Simulation summary

Compound	System	Functional	Remark	Result
gaseous MeOCH2CH2OMe	name: 1,2-dimethoxyethane	r2SCAN-D4//ωB97X-D3(BJ)	this method's mean absolute error is over its lab check's limit	IP_vert 8.93 eV
gaseous Bi(OMe)2	name: dimethoxobismuth	B2GP-PLYP-D3(BJ)//ωB97X-D3(BJ)	not checked against measurements	IP_vert 7.50 eV; AIE 7.03 eV; EA_vert 1.14 eV; adiabatic EA 1.45 eV; vertical detachment energy (VDE) of the anion 1.51 eV
gaseous NbF5(AsH3)	name: (arsine)pentafluoroniobium	ωB97M-V//ωB97X-D3(BJ)	not checked against measurements	IP_vert 11.55 eV; ionization energy (adiabatic, cation in loosely held pieces) 9.55 eV; EA_vert 0.93 eV; adiabatic EA 1.79 eV; vertical detachment energy (VDE) of the anion 2.45 eV
gaseous FeF(CO)3	name: tricarbonylfluoroiron	ωB97M-V//ωB97X-D3(BJ)	not checked against measurements; a ground state's spin is unsure	IP_vert 8.05 eV; AIE 7.37 eV
gaseous SiOF	name: fluorooxosilicon	r2SCAN-D4//ωB97X-D3(BJ)	not checked against measurements	IP_vert 10.97 eV; EA_vert 2.36 eV; adiabatic EA 2.69 eV; vertical detachment energy (VDE) of the anion 2.97 eV
gaseous InH3(NCMe)	name: (acetonitrile)trihydridoindium	B2GP-PLYP-D3(BJ)//ωB97X-D3(BJ)	not checked against measurements	IP_vert 9.30 eV; ionization energy (adiabatic, cation in loosely held pieces) 8.27 eV; electron affinity (adiabatic, anion in loosely held pieces) 0.37 eV; VDE (anion optimizes to a loose complex of fragments) 1.57 eV
gaseous OF2	name: oxygen difluoride	PBE0-D3(BJ)//ωB97X-D3(BJ)	not checked against measurements	IP_vert 13.11 eV; adiabatic EA (large bond elongation in the anion) 2.55 eV; VDE (pronounced bond lengthening in the anion) 3.95 eV
gaseous SiHFCl	name: chlorofluorosilyl radical	r2SCAN-D4//ωB97X-D3(BJ)	not checked against measurements	IP_vert 9.32 eV; EA_vert 1.06 eV; vertical detachment energy (VDE) of the anion 2.51 eV
gaseous Al(NH2)3	name: triamidoaluminium	CCSD(T)//ωB97X-D3(BJ)	-	IP_vert 9.42 eV
gaseous Ge(CH2tBu)Cl3	name: trichloro(neopentyl)germane	r2SCAN-D4//ωB97X-D3(BJ)	not checked against measurements	IP_vert 9.96 eV; adiabatic EA 1.39 eV; vertical detachment energy (VDE) of the anion 3.05 eV
gaseous Ir(Me-amd)(cod)	name: (1,5-cyclooctadiene)(N,N'-dimethylacetamidinato)iridium	ωB97M-V//ωB97X-D3(BJ)	not checked against measurements	IP_vert 6.62 eV; AIE 6.38 eV
gaseous Sn(tBu)(NMe2)2	name: (tert-butyl)bis(dimethylamido)tin	r2SCAN-D4//ωB97X-D3(BJ)	not checked against measurements	IP_vert 6.22 eV; AIE 6.06 eV; EA_vert 1.18 eV; adiabatic EA 1.88 eV; vertical detachment energy (VDE) of the anion 2.07 eV
gaseous BFBr	name: bromofluoroboron	ωB97M-V//ωB97X-D3(BJ)	not checked against measurements	IP_vert 9.08 eV; EA_vert 0.94 eV; adiabatic EA 1.75 eV; vertical detachment energy (VDE) of the anion 3.09 eV
gaseous ReMe4	name: tetramethylrhenium	CCSD(T)//ωB97X-D3(BJ)	-	IP_vert 6.31 eV
gaseous C2H4	name: ethylene	B2GP-PLYP-D3(BJ)//ωB97X-D3(BJ)	-	IP_vert 10.54 eV; AIE 10.28 eV
gaseous Ru(NH2)2	name: diamidoruthenium	CCSD(T)//ωB97X-D3(BJ)	not checked against measurements; a ground state's spin is unsure	IP_vert 7.39 eV; AIE 7.23 eV; EA_vert 0.78 eV
gaseous TeH(NEtMe)	name: (ethylmethylamido)hydridotellurium	CCSD(T)//ωB97X-D3(BJ)	not checked against measurements	IP_vert 8.28 eV; electron affinity (adiabatic, anion in loosely held pieces) 0.63 eV; VDE (anion optimizes to a loose complex of fragments) 2.34 eV
gaseous GeCl3(OEt)	name: trichloro(ethoxy)germane	B2GP-PLYP-D3(BJ)//ωB97X-D3(BJ)	not checked against measurements	IP_vert 11.06 eV; EA_vert 0.10 eV; adiabatic EA 1.53 eV; vertical detachment energy (VDE) of the anion 3.25 eV
gaseous Ru(NH2)3	name: triamidoruthenium	r2SCAN-D4//ωB97X-D3(BJ)	not checked against measurements	IP_vert 7.58 eV; EA_vert 0.52 eV; adiabatic EA 0.61 eV; vertical detachment energy (VDE) of the anion 0.53 eV
gaseous GeF2Br2	name: dibromodifluorogermane	r2SCAN-D4//ωB97X-D3(BJ)	this method's mean absolute error is over its lab check's limit	IP_vert 11.10 eV
gaseous Hf(OMe)4(NCMe)	name: (acetonitrile)tetramethoxohafnium	ωB97M-V//ωB97X-D3(BJ)	not checked against measurements	IP_vert 9.03 eV; AIE 7.90 eV; adiabatic EA 0.26 eV; vertical detachment energy (VDE) of the anion 2.19 eV
gaseous Ge(dmamp)2	name: bis(1-dimethylamino-2-methyl-2-propoxo)germanium	r2SCAN-D4//ωB97X-D3(BJ)	not checked against measurements	IP_vert 6.71 eV; AIE 6.12 eV
gaseous CoBr(CO)2	name: bromodicarbonylcobalt	r2SCAN-D4//ωB97X-D3(BJ)	not checked against measurements	IP_vert 9.00 eV; AIE 8.99 eV; EA_vert 1.69 eV; adiabatic EA 2.24 eV; vertical detachment energy (VDE) of the anion 2.32 eV
gaseous Si(iPr)F2	name: difluoro(isopropyl)silicon	PBE0-D3(BJ)//ωB97X-D3(BJ)	not checked against measurements	IP_vert 8.58 eV; AIE 7.46 eV; EA_vert 0.90 eV; vertical detachment energy (VDE) of the anion 2.08 eV